DFT results

Formula & Symmetry & System & Method & Remark & Result \\
\hline
hexagonal ZIS & P$\bar{3}$m1, no. 164 & - & r2SCAN with spin–orbit coupling & The undoped crystal's own electrons and holes change the coefficient by 10 μV/K or more up to 10¹⁹ per cm³ at 600 K and up to 10²⁰ at 900 K, and the second set's often at heavier doping and lower temperature too. Those values, of which some even have their sign reversed, hang on the gap, and on giving electrons and holes the same relaxation time. r2SCAN usually makes a gap too narrow. HSE06 gives these bands a gap of 1.00 eV & undoped conductivity over relaxation time (a, 300 K) 0.00016 ×10¹⁸ per Ω m s; undoped conductivity over relaxation time (a, 600 K) 0.061 ×10¹⁸ per Ω m s; undoped conductivity over relaxation time (a, 900 K) 0.51 ×10¹⁸ per Ω m s \\
Ba4BiSbO & I4mm & at 300 K & r2SCAN+rVV10 & - & lattice thermal conductivity 1.3 W/(m K); isotopically pure lattice thermal conductivity 1.3 W/(m K); lattice thermal conductivity in 100 nm grains 1.0 W/(m K); lattice thermal diffusivity 1.2 mm²/s; isochoric heat capacity 1.10 MJ/(m³ K); heat capacity weighted anharmonic linewidth percent of frequency 3.1 \\
YSb3O9 & P21/m & at 300 K & DFT (r2SCAN) & - & frequency below which heat is carried (50%) 77 cm-1; frequency below which heat is carried (90%) 167 cm-1 \\
BaZn$_2$Ti$_2$O$_7$ & Imm2, no. 44 & - & DFT (r2SCAN) & - & highest phonon frequency 815 cm-1; highest longitudinal phonon frequency at gamma 814 cm-1 \\
K$_2$CoO$_2$ & P2$_1$/c, no. 14 & - & r2SCAN+U and HSE06 & - & static dielectric constant 7 \\
CsCl-type barium telluride & - & hole-type charge carriers & r2SCAN with spin–orbit coupling & The undoped crystal's own electrons and holes change the coefficient by 10 μV/K or more up to 10¹⁸ per cm³ at 900 K, and the second set's often at heavier doping and lower temperature too. Those values hang on the gap, and on giving electrons and holes the same relaxation time. r2SCAN usually makes a gap too narrow. HSE06 gives these bands a gap of 1.42 eV & Seebeck coefficient at 300 K (doping 1e+18 per cm³) 485 μV/K; Seebeck coefficient at 300 K (doping 1e+19 per cm³) 291 μV/K; Seebeck coefficient at 300 K (doping 1e+20 per cm³) 130 μV/K; Seebeck coefficient at 300 K (doping 1e+21 per cm³) 46 μV/K \\
Zr10Ga6N & P-31m & - & DFT (r2SCAN) & - & plasma energy 2.5 eV; root mean square Fermi speed 0.22 ×10⁶ m/s; coupling weighted logarithmic mean phonon energy 13 meV; coupling weighted root mean square phonon energy 17 meV; lambda times mean square phonon energy 250 meV²; phonon energy below which half of lambda lies 13 meV \\
tetragonal lithium metaborate & - & - & DFT (r2SCAN) & - & largest Pockels coefficient 1.03 pm/V; largest n3r 4.82 pm/V; largest n3r over the permittivity along the field 0.49 pm/V \\
Na4BeAlSi4O12Cl & I-4 & - & DFT (r2SCAN) & - & mean on site force constant (Na) 52 N/m; mean on site force constant (Be) 259 N/m; mean on site force constant (Al) 472 N/m; mean on site force constant (Si) 782 N/m; mean on site force constant (O) 360 N/m; mean on site force constant (Cl) 39 N/m \\
paracelsian-type SrGa$_2$Si$_2$O$_8$ & - & at 300 K & DFT (r2SCAN) & - & lattice thermal conductivity within one 100 nm grain (a) 2.2 W/(m K); lattice thermal conductivity within one 100 nm grain (b) 1.9 W/(m K); lattice thermal conductivity within one 100 nm grain (c) 2.1 W/(m K) \\
CuAlSnSe4 & I-4 & - & r2SCAN+rVV10 & - & percent change of axes for 1 percent of volume (a) 0.36; percent change of axes for 1 percent of volume (c) 0.27 \\
Y$_4$ZnS$_3$ & I4/mmm, no. 139 & - & DFT (r2SCAN) & - & phonon-limited resistivity at 300 K 36 μΩ cm \\
Sn$_3$S$_4$ & C2/m, no. 12 & - & r2SCAN+rVV10 and r2SCAN & - & strongest infrared line 206 cm-1; strongest infrared line's intensity 1560 km/mol; total infrared intensity 4951 km/mol; highest polar longitudinal frequency 330 cm-1 \\
Nd$_2$MgIrO$_6$ & P2$_1$/c, no. 14 & - & DFT (r2SCAN) & - & rms displacement at 298 K (Nd, a) 0.075 Å; rms displacement at 298 K (Nd, b) 0.069 Å; rms displacement at 298 K (Nd, c) 0.072 Å; rms displacement at 298 K (Mg, a) 0.072 Å; rms displacement at 298 K (Mg, b) 0.070 Å; rms displacement at 298 K (Mg, c) 0.070 Å \\
MnHfSnO$_6$ & P4$_2$nm, no. 102 & - & r2SCAN+U & - & vibrational free energy (50 K) 72 meV/atom; vibrational free energy (100 K) 70 meV/atom; vibrational free energy (200 K) 63 meV/atom; vibrational free energy (298 K) 49 meV/atom; vibrational free energy (600 K) -31 meV/atom; vibrational free energy (1000 K) -190 meV/atom \\
Li$_7$NbO$_6$ & R3, no. 146 & - & DFT (r2SCAN) & - & largest Pockels coefficient 1.25 pm/V; largest n3r 7.69 pm/V; largest n3r over the permittivity along the field 0.61 pm/V \\